Computed values

At the r2SCAN + SOC level, SnPO4 in P21/c shows a spin splitting of the valence band of 0.00 meV, a valence-band spin-splitting strength α_v of 0.00 eV Å, a magnitude of the conduction-band spin splitting of 0.00 meV and a conduction-band spin-splitting coefficient α of 0.00 eV Å.

At the r2SCAN + SOC level, Cu3S3Sb in P21/c shows a spin splitting of the valence band of 0.00 meV, a valence-band spin-splitting strength α_v of 0.00 eV Å, a magnitude of the conduction-band spin splitting of 0.00 meV and a conduction-band spin-splitting coefficient α of 0.00 eV Å.

At the r2SCAN + SOC level, anti-K2NiF4-type Ca4OP2 shows a spin splitting of the valence band of 0.00 meV, a valence-band spin-splitting strength α_v of 0.00 eV Å, a magnitude of the conduction-band spin splitting of 0.00 meV and a conduction-band spin-splitting coefficient α of 0.00 eV Å.

According to r2SCAN + SOC, KLiBi2F8 in P-1 has a spin splitting of the valence band of 0.00 meV, a valence-band spin-splitting strength α_v of 0.00 eV Å, a magnitude of the conduction-band spin splitting of 0.00 meV and a conduction-band spin-splitting coefficient α of 0.00 eV Å.

According to r2SCAN + SOC, C5H5BF3NO in P-1 has a spin splitting of the valence band of 0.00 meV, a valence-band spin-splitting strength α_v of 0.00 eV Å, a magnitude of the conduction-band spin splitting of 0.00 meV and a conduction-band spin-splitting coefficient α of 0.00 eV Å.

At the r2SCAN + SOC level, Ca2S6TaTl3 in C2/m shows a spin splitting of the valence band of 0.00 meV, a valence-band spin-splitting strength α_v of 0.00 eV Å, a magnitude of the conduction-band spin splitting of 0.00 meV and a conduction-band spin-splitting coefficient α of 0.00 eV Å.

At the r2SCAN + SOC level, B6Be4O12Se in I-43m shows a spin splitting of the valence band of 0.00 meV and a magnitude of the conduction-band spin splitting of 0.00 meV.

At the r2SCAN + SOC level, CdKPbRb in Ama2 shows a spin splitting of the valence band of 41 meV and a magnitude of the conduction-band spin splitting of 11 meV.